{"formula": "a-InGaZnO4 at a low density of 5.24 g/cm³", "case": "In atom (bonded to 5 O; 3.29 Å from the defect) at an O vacancy (charge +2; the missing O was bonded to 1 In, 1 Ga and 1 Zn; nearest metals In at 2.2 Å, Zn at 2.7 Å, Ga at 2.8 Å, Zn at 3.0 Å and Zn at 3.2 Å)", "xc": "DFT (r2SCAN)", "remark": "not checked against measurements; a learned potential made the glass; without the cell's charged background, about 0.2 eV higher per unit of positive charge; with the core hole its sign may differ", "initial-state In 1s binding energy relative to the average for indium in the defect-free film [eV]": 0.35, "In 1s binding energy shift in the initial-state approximation, relative to the same atom without the defect [eV]": 0.16}